| Compound | Space group | Case | Method | Formation energy from the elements [eV/atom] | measured |
|---|---|---|---|---|---|
| BaTi2O5 | Pnma | - | r2SCAN | -3.39 | - |
| Ga2TiO5 | P21/c | no spin | r2SCAN | -2.40 | - |
| Sc3MoN4 | P2/c | - | r2SCAN | -1.78 | - |
| Ba₂YBiO₆ | C2/m | - | HSE06 | -2.47 | - |
| Tb₂PbN | P6₃/mmc | - | r2SCAN | -1.28 | - |
| Zr₆CuO | P-1 | - | r2SCAN | -0.73 | - |
| Ba₄Zr₃O₁₀ | I4/mmm | - | HSE06 | -3.33 | - |
| Ti2PbC | P63/mmc | - | r2SCAN | -0.68 | - |
| YIn₂Sn | P4/mmm | - | r2SCAN | -0.50 | - |
| BeAl₂S₄ | I-42m | - | r2SCAN | -1.25 | - |
| double perovskite Ba₂ScTaO₆ | Fm-3m | - | r2SCAN | -3.51 | - |
| Bi₄O₄Se₃ | Cm | - | r²SCAN+rVV10 | -0.96 | - |
| CdS | P6222 | - | HSE06+D3 | -0.67 | CdS (P63mc): formation enthalpy -144 kJ/mol (298 K) |
| Ag₂CdSiSe₃S | Pmn2₁ | - | r2SCAN | -0.49 | - |
| BaCaSi | Pnma | - | HSE06 | -0.47 | - |
| Ba₃Al₂As₄ | Pnma | - | HSEsol | -1.14 | - |
| Hf₆NiGa₂ | P-62m | - | r2SCAN | -0.42 | - |
| BaTe₂O₆ | Cmcm | - | r²SCANh | -1.67 | - |
| Hf₃C₂As | P6₃/mmc | - | r²SCAN+rVV10 | -1.16 | - |
| HoRu₂SiC | Cmcm | - | r2SCAN | -0.71 | - |
| ZnMnFe4O8 | F-43m | - | r2SCAN | -1.71 | - |
| CaAgBi | P6₃mc | - | r²SCAN+rVV10 | -0.65 | - |
| VIr₈ | I4/mmm | - | r²SCAN+rVV10 | -0.23 | - |
| LHO pyrochlore | - | - | r2SCAN | -3.85 | - |